First-principles data

r2SCAN+rVV10 predicts that a vacuum-separated ZrO2 (-111) slab containing 6 cation layers and constructed from the monoclinic structure (space group P21/c) (2 H2O adsorbed per face, 1 Sr for Zr and 1 O vacancy per 44 Å² cell, dopants in the middle layers) (remark: not checked against measurements; sensitive to the arrangement of H) has a size of the change in the vacuum-level discontinuity caused by doping of 0.05 eV.
r2SCAN+rVV10 gives a vacuum-separated HfO2 (-111) slab containing 6 cation layers and constructed from the monoclinic structure (space group P21/c) (with 2 H2O taken up on each face, doped with 1 Si for Hf per 44 Å² cell, dopants in the middle layers) (remark: not checked against measurements; sensitive to the arrangement of H) a size of the change in the vacuum-level discontinuity caused by doping of 0.06 eV.